First-principles data

hexagonal Co₆InAs₄ (P6̄m2, no. 187) was studied in r²SCAN, where its log-log slope of magnetic moment versus volume equals 4.22 and its bulk modulus B equals 145 GPa.

hexagonal Sc₂ZrZn₆ (P6/mmm, no. 191) was studied in r²SCAN, where its log-log slope of magnetic moment versus volume equals 1.67 and its bulk modulus B equals 92.9 GPa.

Within r²SCAN, monoclinic BaIrO₃ (C2/m, no. 12) is found to have a log-log slope of magnetic moment versus volume of 1.46 and a bulk modulus B of 118 GPa.

tetragonal VPd₆Au (P4/mmm, no. 123) was studied in r²SCAN, where its log-log slope of magnetic moment versus volume equals 3.02 and its bulk modulus B equals 181 GPa.

Zn3Ga2Cr12S24 (I-4m2) was studied in r²SCAN, where its log-log slope of magnetic moment versus volume equals 0.38 and its bulk modulus B equals 86.1 GPa.

orthorhombic Sc₃Zr₄Ti (Pmm2, no. 25) was studied in r²SCAN, where its log-log slope of magnetic moment versus volume equals 10.4 and its bulk modulus B equals 78.7 GPa.

hexagonal Ca₂CoGa₃ (P6₃/mmc, no. 194) was studied in r²SCAN, where its log-log slope of magnetic moment versus volume equals 2.34 and its bulk modulus B equals 61.8 GPa.

Within r²SCAN, orthorhombic EuMgSi (Pnma, no. 62) is found to have a log-log slope of magnetic moment versus volume of -0.01 and a bulk modulus B of 49.5 GPa.

orthorhombic AgCuF₅ (Cmcm, no. 63) was studied in r2SCAN+rVV10, where its log-log slope of magnetic moment versus volume equals 0.15 and its bulk modulus B equals 38.7 GPa.

orthorhombic ScMn₅Ga₇ (Imm2, no. 44) was studied in r²SCAN, where its log-log slope of magnetic moment versus volume equals 1.33 and its bulk modulus B equals 75.9 GPa.

Within r²SCAN, rhombohedral Ti₂V₃W₂ (R3̄m, no. 166) is found to have a log-log slope of magnetic moment versus volume of 2.29 and a bulk modulus B of 174 GPa.

tetragonal Ti₂CuZn₅ (I4/mmm, no. 139) was studied in r²SCAN, where its log-log slope of magnetic moment versus volume equals 0.80 and its bulk modulus B equals 116 GPa.